Computed values

Q: What does rev-vdW-DF2 give for the reaction SiF2CH3* → CH3* + SiF2* on Si-terminated IrSi(011) (axes b < a < c)?
A: The C-Si bond length in the transition state (breaking bond) is 2.17 Å, the ν‡ (magnitude of the imaginary frequency, fixed slab) is 97 cm-1, the net QTAIM charge on the adsorbate in the transition state is 0.17 e and the ZPVE correction to the forward barrier height is -0.03 eV.